With HSE06 + spin-orbit coupling, we obtain for α-molybdenum(IV) telluride an a-axis electrical conductivity per relaxation time σ/τ of the undoped material at 600 K of 0.00025 ×10¹⁸ per Ω m s, an a-axis electrical conductivity per relaxation time σ/τ of the undoped material at 900 K of 0.018 ×10¹⁸ per Ω m s, an intrinsic c-axis conductivity normalised by the relaxation time τ at 600 K of 0.00016 ×10¹⁸ per Ω m s and an intrinsic c-axis conductivity normalised by the relaxation time τ at 900 K of 0.011 ×10¹⁸ per Ω m s. Calculations on Pd3V2S8 (P-3m1, trigonal) with HSE06 + spin-orbit coupling yield an a-axis electrical conductivity per relaxation time σ/τ of the undoped material at 900 K of 0.00021 ×10¹⁸ per Ω m s and an intrinsic c-axis conductivity normalised by the relaxation time τ at 900 K of 0.00050 ×10¹⁸ per Ω m s. Calculations on GaSe (P-6m2) with r2SCAN + spin-orbit coupling yield an intrinsic σ/τ at 900 K of 0.0011 ×10¹⁸ per Ω m s. Calculations on HfSnS3 (Pnma, orthorhombic) with r2SCAN + spin-orbit coupling (remark: The undoped crystal's own electrons and holes change the coefficient by 10 μV/K or more up to 10¹⁸ per cm³ at 900 K, and the second set's often at heavier doping and lower temperature too. Those values hang on the gap, and on giving electrons and holes the same relaxation time. r2SCAN usually makes a gap too narrow. HSE06 gives these bands a gap of 1.67 eV) yield an intrinsic σ/τ at 600 K of 4e-05 ×10¹⁸ per Ω m s and an intrinsic σ/τ at 900 K of 0.0041 ×10¹⁸ per Ω m s.